First-principles data

scalar-relativistic Hartree-Fock run on Y–Hg pair (neutral atoms, isolated), lowest electronic state found, head-on collision, by centre-of-mass energy (remark: not checked against measurements) finished: minimum internuclear distance at a collision energy of 1000 eV = 0.729 Å, minimum internuclear distance at a collision energy of 3000 eV = 0.530 Å
transition-state theory on HSE06-D3(BJ)//r²SCAN+rVV10 run on adsorbate-free Si(001)-2×1 with SB steps in the rebonded configuration, reaction PH3(g) → PH2* + H* (dissociative adsorption) at two neighbouring rebonded atoms at a step's foot (bare Si and bare Si), 4.73 nm² cell (remark: r2SCAN+rVV10 missed its lab check on barriers; other bonds change too; the steps were kept buckled, though a level form with spins is lower in some methods) finished: lg(k/s⁻¹), adsorbed state → TS, at 400 °C = 11.0, lg(k/s⁻¹), adsorbed state → TS, at 600 °C = 11.3, lg(k/s⁻¹), adsorbed state → TS, at 800 °C = 11.5, lg(k/s⁻¹), adsorbed state → TS, at 1000 °C = 11.6